Relaxed structures from a DFT study of Cd on Ga's site at the perfect basal screw dislocation in GaN (P63mc)

They can include metastable forms and reference structures, such as a clean host or a free molecule. Learned potentials proposed many of the starting structures, and made any amorphous part.

The defect in the dipole's cell (CdGa287N288, charge -1), relaxed in r2SCAN:
576
Lattice="16.6421 -15.5336 1.5917 16.5744 15.5336 -1.592 0 0 12.7345" pbc="T T T"
N 23.266 7.446 -0.68
Ga 10.363 8.085 -0.63
N 12.205 7.446 -0.477
Ga 21.43 8.091 -0.512
N 21.435 10.046 -0.492
Ga 12.214 10.658 -0.489
N 21.425 4.876 -0.406
Ga 12.219 5.499 -0.419
N 17.736 7.458 -0.407
Ga 15.896 8.091 -0.399
N 15.9 10.039 -0.401
Ga 17.736 10.681 -0.395
Ga 21.404 2.92 -0.252
N 15.903 4.863 -0.315
Ga 17.74 5.507 -0.324
N 17.736 12.631 -0.32
Ga 15.894 13.266 -0.295
N 12.204 2.261 -0.185
N 17.723 2.274 -0.139
Ga 15.893 2.914 -0.148
N 15.922 -0.318 0.132
Ga 17.753 0.326 0.103
N 21.393 -0.33 0.157
Ga 12.241 0.316 0.18
Ga 23.213 0.316 0.231
N 3.863 2.274 0.211
Ga 29.734 2.905 0.221
N 17.765 -2.904 0.314
Ga 15.929 -2.268 0.294
N 12.245 -2.918 0.389
Ga 21.453 -2.277 0.391
N 10.43 -0.325 0.378
N 25.997 2.244 0.394
Ga 10.413 -2.269 0.535
Ga 23.303 -4.868 0.629
N 23.275 -2.935 0.574
Ga 7.611 2.901 0.561
N 7.614 4.849 0.608
Ga 26.048 5.491 0.645
N 10.405 -5.496 0.658
N 27.011 -5.502 0.932
Ga 6.7 -4.847 0.942
N 9.43 7.438 0.947
Ga 24.2 8.088 0.89
N 6.69 -2.892 0.967
Ga 27.027 -2.296 1.02
N 27.105 -0.409 1.029
Ga 24.214 2.887 1.04
N 24.216 4.852 0.99
Ga 9.444 5.489 0.961
N 20.498 7.462 1.093
Ga 13.135 8.082 1.124
N 13.141 10.024 1.11
Ga 20.503 10.68 1.116
N 28.87 -2.943 1.204
Ga 4.854 -2.271 1.178
N 9.393 2.245 1.242
N 13.146 4.857 1.197
Ga 20.501 5.51 1.188
N 14.976 7.449 1.193
Ga 18.66 8.095 1.178
N 18.663 10.046 1.188
Ga 14.973 10.676 1.193
Ga 6.646 0.349 1.32
N 18.662 4.871 1.273
Ga 14.982 5.501 1.264
N 14.978 12.624 1.281
Ga 18.658 13.268 1.28
N 4.841 -0.32 1.394
Ga 28.829 0.303 1.404
N 20.472 2.273 1.384
Ga 13.135 2.911 1.397
Ga 18.65 2.919 1.43
N 32.544 -0.318 1.465
Ga 1.15 0.328 1.488
N 14.967 2.27 1.459
N 15.003 -13.261 1.737
N 18.674 -0.316 1.721
Ga 14.999 0.321 1.708
Ga 20.505 0.331 1.725
Ga 18.681 -12.613 1.758
N 13.174 -0.324 1.787
N 28.799 2.259 1.802
Ga 4.796 2.925 1.842
N 18.7 -10.663 1.915
Ga 15.014 -10.033 1.929
N 15.008 -2.909 1.903
Ga 18.692 -2.266 1.897
N 24.088 -0.374 1.863
N 13.183 -10.675 2.001
Ga 20.535 -10.023 1.999
N 15.01 -8.08 1.996
Ga 18.696 -7.439 2.007
N 18.696 -5.489 1.994
Ga 15.01 -4.858 1.993
N 20.526 -2.904 1.993
Ga 13.17 -2.273 1.954
Ga 9.446 0.318 1.961
N 6.592 2.241 2.025
Ga 26.968 2.92 2.009
N 20.534 -8.077 2.092
Ga 13.169 -7.447 2.067
N 13.172 -5.496 2.077
Ga 20.539 -4.854 2.06
N 9.461 -8.084 2.242
N 9.463 -2.906 2.168
Ga 24.216 -2.263 2.172
N 27.002 4.88 2.19
Ga 6.664 5.489 2.189
Ga 24.237 -7.447 2.294
N 24.241 -5.497 2.253
Ga 9.472 -4.858 2.263
N 7.633 -5.488 2.512
Ga 26.078 -4.837 2.51
Ga 7.64 -2.257 2.549
N 23.265 7.454 2.501
N 26.064 -2.886 2.597
N 10.388 4.847 2.594
Ga 23.27 5.496 2.591
Ga 10.364 8.086 2.551
N 12.205 7.446 2.708
Ga 21.43 8.094 2.67
N 21.434 10.048 2.691
Ga 12.21 10.668 2.693
N 3.922 -2.901 2.769
Ga 29.773 -2.272 2.823
N 7.689 -0.313 2.76
Cd 26.028 0.333 2.824
N 23.217 2.257 2.765
Ga 10.378 2.906 2.832
N 21.426 4.878 2.777
Ga 12.219 5.499 2.765
N 17.737 7.458 2.777
Ga 15.897 8.091 2.784
N 15.9 10.04 2.783
Ga 17.737 10.681 2.788
Ga 21.414 2.923 2.935
N 15.904 4.864 2.869
Ga 17.74 5.508 2.859
N 17.736 12.631 2.864
Ga 15.895 13.268 2.889
N 29.78 -0.322 2.996
Ga 3.903 0.339 3.035
N 12.203 2.261 2.998
N 17.724 2.276 3.045
Ga 15.894 2.914 3.036
N 2.083 -0.316 3.052
Ga 31.601 0.321 3.071
N 17.76 -13.259 3.328
Ga 15.924 -12.619 3.342
N 15.924 -0.317 3.317
Ga 17.755 0.328 3.289
N 21.42 -0.313 3.376
Ga 12.24 0.316 3.363
Ga 23.246 0.347 3.388
N 3.863 2.274 3.394
Ga 29.736 2.911 3.4
N 15.941 -10.667 3.507
Ga 17.774 -10.025 3.513
N 17.767 -2.902 3.499
Ga 15.93 -2.267 3.478
N 21.465 -10.659 3.591
Ga 12.254 -10.028 3.614
N 17.773 -8.075 3.592
Ga 15.932 -7.442 3.587
N 15.934 -5.492 3.586
Ga 17.774 -4.852 3.577
N 12.245 -2.918 3.573
Ga 21.463 -2.262 3.583
N 10.43 -0.325 3.562
N 12.244 -8.074 3.667
Ga 21.467 -7.442 3.696
N 21.468 -5.493 3.669
Ga 12.243 -4.866 3.675
Ga 10.413 -2.27 3.718
N 26.009 2.459 3.656
Ga 7.61 2.902 3.744
Ga 10.397 -7.455 3.823
N 10.404 -5.497 3.842
Ga 23.309 -4.845 3.822
N 23.294 -2.897 3.785
N 7.614 4.85 3.791
Ga 26.051 5.476 3.835
N 23.302 -8.094 3.864
N 27.012 -5.5 4.113
Ga 6.7 -4.849 4.126
Ga 9.444 5.49 4.144
N 9.43 7.44 4.129
Ga 24.203 8.083 4.075
N 6.69 -2.892 4.151
Ga 24.223 2.939 4.239
N 24.199 4.896 4.183
Ga 27.034 -2.244 4.262
N 20.499 7.464 4.277
Ga 13.133 8.087 4.307
N 13.139 10.031 4.293
Ga 20.503 10.681 4.299
N 28.865 -2.929 4.39
Ga 4.854 -2.271 4.361
N 9.392 2.245 4.425
N 13.146 4.857 4.38
Ga 14.981 5.502 4.447
Ga 20.502 5.512 4.371
N 14.974 7.451 4.376
Ga 18.661 8.095 4.361
N 18.663 10.046 4.371
Ga 14.974 10.677 4.376
Ga 6.646 0.349 4.503
N 18.662 4.874 4.457
N 14.98 12.623 4.466
Ga 18.658 13.269 4.464
N 27.15 -0.361 4.597
N 4.84 -0.319 4.577
N 32.542 -0.315 4.646
Ga 28.888 0.325 4.648
N 14.967 2.27 4.642
N 20.471 2.282 4.569
Ga 13.135 2.911 4.58
Ga 18.649 2.923 4.614
Ga 1.15 0.329 4.668
N 15.002 -13.261 4.919
Ga 18.681 -12.612 4.94
N 18.678 -0.313 4.908
Ga 14.999 0.322 4.891
Ga 20.506 0.344 4.918
N 13.174 -0.324 4.97
N 28.833 2.28 4.999
Ga 4.795 2.925 5.025
N 18.7 -10.661 5.098
Ga 15.014 -10.031 5.112
N 15.008 -2.908 5.086
Ga 13.17 -2.273 5.138
Ga 18.693 -2.263 5.081
Ga 9.445 0.318 5.144
N 13.181 -10.668 5.184
Ga 20.536 -10.021 5.181
N 15.011 -8.078 5.18
Ga 18.697 -7.438 5.19
N 18.698 -5.488 5.177
Ga 15.01 -4.857 5.176
Ga 20.54 -4.851 5.244
N 20.528 -2.901 5.178
N 24.306 -0.308 5.164
N 6.591 2.241 5.208
Ga 27.005 2.954 5.2
N 20.535 -8.074 5.273
Ga 13.171 -7.443 5.25
N 13.173 -5.493 5.261
N 9.464 -8.088 5.429
N 24.24 -5.499 5.437
Ga 9.472 -4.858 5.446
N 9.463 -2.906 5.351
Ga 24.253 -2.248 5.383
N 27.007 4.899 5.409
Ga 6.664 5.488 5.372
Ga 24.235 -7.448 5.477
N 7.633 -5.49 5.696
Ga 26.079 -4.856 5.693
Ga 7.64 -2.257 5.732
N 23.264 7.461 5.694
Ga 10.365 8.082 5.735
N 26.064 -2.919 5.792
N 10.388 4.848 5.777
Ga 23.267 5.506 5.783
N 7.688 -0.312 5.943
N 23.204 2.258 5.946
Ga 12.219 5.499 5.948
N 12.206 7.446 5.891
Ga 21.429 8.097 5.856
N 21.433 10.05 5.875
Ga 12.208 10.672 5.876
N 3.922 -2.9 5.952
Ga 29.781 -2.264 6.008
Ga 26.083 0.331 6.033
Ga 10.377 2.906 6.014
N 21.426 4.884 5.966
Ga 17.74 5.509 6.042
N 17.737 7.459 5.961
Ga 15.896 8.092 5.968
N 15.9 10.04 5.966
Ga 17.738 10.681 5.972
N 17.738 12.63 6.048
Ga 21.409 2.93 6.121
N 15.903 4.865 6.052
Ga 15.897 13.267 6.074
N 2.082 -0.315 6.235
N 29.832 -0.321 6.216
Ga 3.904 0.339 6.218
N 12.203 2.26 6.181
N 17.722 2.277 6.227
Ga 15.892 2.916 6.219
Ga 31.633 0.326 6.271
N 17.761 -13.258 6.51
Ga 15.927 -12.617 6.524
N 15.924 -0.317 6.5
Ga 12.239 0.316 6.546
Ga 17.754 0.33 6.473
N 21.446 -0.315 6.552
Ga 23.261 0.355 6.602
N 3.863 2.274 6.577
Ga 29.758 2.917 6.59
N 15.941 -10.666 6.69
Ga 17.775 -10.025 6.695
N 17.766 -2.903 6.681
Ga 15.929 -2.267 6.662
N 10.429 -0.325 6.745
N 21.464 -10.659 6.774
Ga 12.261 -10.021 6.805
N 17.774 -8.075 6.775
Ga 15.933 -7.441 6.77
N 15.934 -5.491 6.77
Ga 17.774 -4.852 6.76
N 12.245 -2.918 6.756
Ga 21.465 -2.266 6.766
N 26.009 2.259 6.775
N 12.247 -8.07 6.851
Ga 21.467 -7.441 6.879
N 21.469 -5.491 6.852
Ga 12.244 -4.866 6.859
Ga 10.412 -2.27 6.901
Ga 7.61 2.901 6.927
N 23.302 -8.094 7.047
Ga 10.399 -7.453 7.005
N 10.404 -5.496 7.026
Ga 23.31 -4.845 7.005
N 23.296 -2.893 6.969
N 7.613 4.848 6.974
Ga 26.052 5.505 7.024
N 27.014 -5.505 7.298
Ga 6.7 -4.848 7.309
N 6.691 -2.891 7.334
Ga 9.443 5.487 7.327
N 9.43 7.437 7.312
Ga 24.2 8.094 7.262
Ga 27.02 -2.258 7.419
Ga 24.223 2.908 7.415
N 24.219 4.865 7.361
Ga 4.854 -2.271 7.544
N 20.498 7.465 7.462
Ga 13.133 8.088 7.489
Ga 18.659 8.096 7.546
N 13.138 10.033 7.474
Ga 20.504 10.681 7.484
N 28.855 -2.918 7.571
N 27.049 -0.321 7.624
N 9.393 2.245 7.609
N 13.146 4.857 7.563
N 18.661 4.874 7.641
Ga 14.98 5.503 7.63
Ga 20.499 5.514 7.557
N 14.974 7.452 7.559
N 18.664 10.046 7.555
Ga 14.974 10.676 7.559
N 14.977 12.624 7.649
Ga 18.66 13.268 7.648
Ga 6.647 0.349 7.686
N 20.467 2.277 7.749
N 4.841 -0.319 7.76
N 32.557 -0.319 7.843
Ga 28.857 0.317 7.802
N 14.966 2.27 7.825
Ga 13.134 2.911 7.763
Ga 18.646 2.922 7.797
Ga 1.159 0.329 7.859
N 15.02 -13.258 8.109
Ga 18.681 -12.612 8.124
N 18.682 -0.315 8.086
Ga 14.996 0.322 8.073
Ga 20.512 0.339 8.096
N 13.172 -0.324 8.153
N 28.821 2.268 8.17
Ga 4.795 2.924 8.208
N 18.7 -10.662 8.281
Ga 15.021 -10.029 8.298
N 15.006 -2.909 8.269
Ga 13.169 -2.273 8.321
Ga 18.692 -2.265 8.263
Ga 9.445 0.317 8.328
N 13.19 -10.666 8.373
Ga 20.536 -10.022 8.364
N 15.013 -8.077 8.364
Ga 13.171 -7.444 8.437
Ga 18.696 -7.439 8.373
N 13.173 -5.495 8.447
N 18.697 -5.489 8.36
Ga 15.01 -4.858 8.36
Ga 20.539 -4.854 8.427
N 20.526 -2.903 8.357
N 24.291 -0.309 8.354
N 6.592 2.241 8.392
Ga 26.989 2.909 8.355
N 20.535 -8.075 8.456
N 9.463 -2.905 8.535
N 9.462 -8.075 8.618
N 24.241 -5.5 8.619
Ga 9.473 -4.857 8.63
Ga 24.247 -2.254 8.571
N 26.998 4.858 8.572
Ga 6.663 5.485 8.555
Ga 24.236 -7.451 8.66
N 7.633 -5.484 8.882
Ga 26.079 -4.857 8.873
Ga 7.64 -2.257 8.916
N 23.266 7.449 8.874
Ga 10.365 8.079 8.917
N 26.066 -2.913 8.962
N 10.388 4.847 8.96
Ga 23.271 5.491 8.962
Ga 21.43 8.093 9.039
N 3.924 -2.9 9.137
N 7.688 -0.312 9.127
N 23.199 2.246 9.124
N 21.427 4.879 9.146
Ga 12.219 5.497 9.131
N 12.207 7.444 9.073
N 17.736 7.459 9.144
N 15.9 10.04 9.149
N 21.435 10.047 9.059
Ga 12.208 10.668 9.061
Ga 29.777 -2.269 9.193
Ga 26.049 0.32 9.185
Ga 10.377 2.905 9.198
N 15.902 4.864 9.235
Ga 17.738 5.509 9.226
Ga 15.896 8.091 9.152
Ga 17.737 10.681 9.156
N 17.738 12.63 9.231
Ga 21.404 2.925 9.302
Ga 15.897 13.267 9.257
N 2.089 -0.316 9.422
N 29.796 -0.324 9.375
Ga 3.908 0.339 9.403
Ga 31.614 0.321 9.447
N 12.203 2.261 9.365
N 17.719 2.275 9.409
Ga 15.89 2.915 9.402
N 17.767 -13.258 9.697
Ga 15.933 -12.617 9.714
N 15.92 -0.318 9.68
N 21.437 -0.321 9.731
Ga 12.24 0.316 9.73
Ga 17.749 0.328 9.65
Ga 15.928 -2.268 9.844
Ga 23.252 0.344 9.803
N 3.865 2.274 9.762
Ga 29.744 2.908 9.772
N 15.944 -10.666 9.877
Ga 17.777 -10.025 9.881
Ga 17.772 -4.854 9.943
N 12.245 -2.917 9.941
N 17.763 -2.905 9.862
Ga 21.458 -2.272 9.949
N 10.429 -0.325 9.929
N 25.997 2.251 9.939
N 21.464 -10.66 9.957
Ga 12.254 -10.034 9.986
N 12.241 -8.08 10.036
N 17.774 -8.076 9.959
Ga 15.933 -7.442 9.955
N 15.933 -5.492 9.953
N 21.466 -5.496 10.034
Ga 12.245 -4.865 10.044
Ga 21.466 -7.446 10.062
N 23.29 -2.903 10.145
Ga 10.413 -2.269 10.085
Ga 7.61 2.901 10.111
N 23.301 -8.099 10.228
Ga 10.399 -7.447 10.192
N 10.405 -5.494 10.211
Ga 23.307 -4.853 10.187
N 7.613 4.849 10.158
Ga 26.05 5.487 10.199
Ga 24.201 8.085 10.443
N 27.014 -5.51 10.477
Ga 6.7 -4.846 10.495
N 6.691 -2.89 10.519
N 24.217 4.855 10.543
Ga 9.445 5.487 10.512
N 9.432 7.436 10.497
Ga 27.015 -2.271 10.597
Ga 24.212 2.898 10.598
N 20.498 7.462 10.645
Ga 4.854 -2.271 10.729
N 27.034 -0.332 10.735
N 13.146 4.857 10.747
Ga 20.5 5.512 10.739
N 14.975 7.45 10.743
Ga 13.134 8.083 10.672
Ga 18.659 8.095 10.73
N 13.14 10.026 10.655
N 18.663 10.045 10.739
Ga 14.974 10.675 10.743
Ga 20.503 10.68 10.667
N 28.853 -2.922 10.756
N 9.393 2.246 10.793
N 18.661 4.873 10.823
Ga 14.981 5.502 10.814
N 14.98 12.621 10.83
Ga 18.658 13.268 10.832
N 4.842 -0.319 10.946
Ga 6.647 0.349 10.871
N 20.462 2.275 10.929
Ga 13.135 2.911 10.948
N 32.553 -0.318 11.014
Ga 1.156 0.328 11.037
Ga 28.84 0.306 10.982
N 14.967 2.27 11.009
Ga 18.644 2.921 10.979
N 15.008 -13.262 11.29
Ga 18.683 -12.612 11.31
N 13.174 -0.323 11.337
N 18.665 -0.318 11.263
Ga 14.998 0.321 11.257
Ga 20.491 0.334 11.27
Ga 18.687 -2.267 11.445
N 28.809 2.258 11.351
Ga 4.796 2.925 11.393
N 18.701 -10.662 11.466
Ga 15.016 -10.032 11.481
Ga 20.536 -10.024 11.548
N 15.01 -8.08 11.547
N 18.694 -5.492 11.544
Ga 15.01 -4.859 11.544
N 15.007 -2.909 11.453
N 20.518 -2.912 11.536
Ga 13.17 -2.272 11.505
N 24.275 -0.32 11.515
Ga 9.446 0.318 11.512
Ga 26.978 2.9 11.54
N 13.184 -10.674 11.554
N 20.534 -8.078 11.639
Ga 13.168 -7.449 11.62
Ga 18.696 -7.44 11.558
N 13.172 -5.498 11.63
Ga 20.536 -4.859 11.609
N 6.592 2.241 11.577
N 9.463 -2.904 11.719
Ga 24.239 -2.267 11.749
N 26.994 4.852 11.75
Ga 6.664 5.487 11.741
N 9.463 -8.088 11.797
Ga 24.235 -7.46 11.841
N 24.238 -5.515 11.797
Ga 9.472 -4.856 11.815
N 7.634 -5.49 12.064
Ga 26.073 -4.87 12.052
N 26.055 -2.935 12.129
Ga 7.641 -2.256 12.1
N 10.388 4.846 12.145
Ga 23.271 5.487 12.145
N 3.923 -2.901 12.32
N 7.69 -0.312 12.312
Ga 26.041 0.293 12.34
N 23.193 2.236 12.302
Ga 29.779 -2.27 12.378
Ga 10.378 2.905 12.383
N 29.815 -0.326 12.539
N 2.083 -0.316 12.605
Ga 3.904 0.339 12.587
Ga 31.618 0.323 12.622
N 17.762 -13.258 12.88
Ga 15.927 -12.618 12.896
N 15.942 -10.668 13.058
N 21.465 -10.66 13.142
Ga 17.776 -10.026 13.064
N 17.773 -8.076 13.144
Ga 15.932 -7.443 13.139
N 15.934 -5.493 13.137
Ga 17.773 -4.854 13.128
Ga 12.251 -10.038 13.169
N 12.24 -8.083 13.219
Ga 21.463 -7.449 13.247
N 21.46 -5.503 13.219
Ga 12.244 -4.866 13.226
N 23.302 -8.096 13.416
Ga 10.398 -7.451 13.373
